Simulation summary

LDA gives CdI2-type magnesium iodide (space group P3̄m1) ((0001) plane strained biaxially by -1%) an electron effective mass of 0.41 electron masses.
revPBE+D3(BJ) predicts that Zn₂Sn₃MgO₆ (space group Pm) (remark: doubtful) has an electron effective mass of 0.82 electron masses.
PBE gives ZrSi₂O₆ (space group C222) (ε_[100] = -2%, uniaxial) an electron effective mass of 0.69 electron masses.
PBEsol predicts that BaSc2HfO6 (space group R32) has an electron effective mass of 0.50 electron masses.
LDA gives a freestanding sheet of In₄TeSeS₂ an electron effective mass of 0.19 electron masses.
LDA gives tetragonal PbTiO3 (space group P4mm) (remark: doubtful) an electron effective mass of 0.78 electron masses.
PBE predicts that Zr₂BiRbO₆ (space group P4/mmm) has an electron effective mass of 0.43 electron masses.
PBE predicts that Al₃P₂As (space group Cc) (remark: doubtful) has an electron effective mass of 0.32 electron masses.
r2SCAN predicts that Ga5InN6 (space group P3m1) has an electron effective mass of 0.14 electron masses.
r²SCAN+rVV10 predicts that CaCs₂H₂Cl₂ (space group P4/mmm) (keeping the Rb₂CaH₂Cl₂ lattice) has an electron effective mass of 1.18 electron masses.
As measured, Si3N4 (amorphous) has an electron mass of 0.5 m_e (film, approximate value). PBEsol predicts that gamma-Si3N4 (space group Fd-3m) (+1.6% biaxial strain in the (110) plane) has an electron effective mass of 0.38 electron masses.
GLLB-SC predicts that BST50 (BaSrTi₂O₆) (space group Fm3̄m) ((001) plane strained biaxially by +0.5%) has an electron effective mass of 0.77 electron masses.
r2SCAN gives In5Al3N8 (space group C2/m) (+1% biaxial strain in the (010) plane, other dimensions held) an electron effective mass of 0.16 electron masses.
PBEsol predicts that Si₃Ge₃N₈ (space group Cc) (shear strain of +5.4% between the [001] and [010] directions) has an electron effective mass of 0.38 electron masses.
LDA gives MoWTe₄ (space group P6̄m2) an electron effective mass of 0.41 electron masses.
In experiments on In2O3 (Ia-3), the electron mass is 0.3 m_e (density-of-states). PBEsol predicts that In2O3 (space group C2/m) has an electron effective mass of 0.15 electron masses.
PBE predicts that ZrGeSi₂O₈ (space group P3m1) has an electron effective mass of 0.68 electron masses.
r²SCAN+rVV10 gives MgGeO₂ (space group P4/nmm) an electron effective mass of 0.41 electron masses.
AM05 gives LaSnAlTiO6 (space group F-43m) an electron effective mass of 1.39 electron masses.
PBE gives cesium zirconium iodide (Cs₂ZrI₆) (space group Fm3̄m) (remark: doubtful) an electron effective mass of 1.19 electron masses.
rSCAN predicts that Tl₃AsS₃ (space group R3m) has an electron effective mass of 0.34 electron masses.
PBEsol gives AlGa₂As₃ (space group P3m1) an electron effective mass of 0.06 electron masses.
PBE predicts that YGa2N3 (space group P-3m1) has an electron effective mass of 0.31 electron masses.
GFN1-xTB (tight binding) predicts that SnSi₆C₇ (space group R3m) (under uniaxial strain of +3% in the [112̄0] direction, other dimensions fixed) has an electron effective mass of 0.67 electron masses.